Ba3BiO (P63/mmc) by DFT-r2SCAN -> volume per atom 33 A^3/atom